{"compound": "β-Rh2As", "method": "r²SCAN", "remark": "metallic, and in good metals electrons carry most of the heat", "bulk over shear modulus": 4.66, "longitudinal sound speed [km/s]": 4.93, "transverse sound speed [km/s]": 2.02, "mean sound speed [km/s]": 2.28, "Debye temperature [K]": 280, "minimum lattice thermal conductivity [W/(m K)]": 0.85}
{"compound": "BaCaCo2F8", "space_group": "P-1", "method": "r²SCAN+U", "bulk over shear modulus": 2.32, "longitudinal sound speed [km/s]": 4.73, "transverse sound speed [km/s]": 2.48, "mean sound speed [km/s]": 2.77, "Debye temperature [K]": 336, "minimum lattice thermal conductivity [W/(m K)]": 0.90}
{"compound": "DyCr4Al8", "space_group": "I4/mmm", "method": "r²SCAN", "remark": "metallic, and in good metals electrons carry most of the heat", "bulk over shear modulus": 1.13, "longitudinal sound speed [km/s]": 6.79, "transverse sound speed [km/s]": 4.32, "mean sound speed [km/s]": 4.75, "Debye temperature [K]": 559, "minimum lattice thermal conductivity [W/(m K)]": 1.3}
{"compound": "CaPdPt3B", "space_group": "P6/mmm", "method": "r²SCAN", "remark": "metallic, and in good metals electrons carry most of the heat", "bulk over shear modulus": 2.71, "longitudinal sound speed [km/s]": 4.43, "transverse sound speed [km/s]": 2.20, "mean sound speed [km/s]": 2.47, "Debye temperature [K]": 291, "minimum lattice thermal conductivity [W/(m K)]": 0.77}